HfMoSi2C4 (P3m1); HSE06; lowest zone-center optical phonon frequency (negative if imaginary) 64.84 1/cm